Computed values

| Compound | Symmetry | Functional | Bulk modulus [GPa] |
|---|---|---|---|
| Nb3CS3 | P21/m | DFT (r2SCAN) | 105 |
| Zr5VSb2 | I4/mcm | DFT (r2SCAN) | 105 |
| silver phosphate | R3c | DFT (r2SCAN) | 82 |
| Pd2GeAs | Pmc21 | DFT (r2SCAN) | 124 |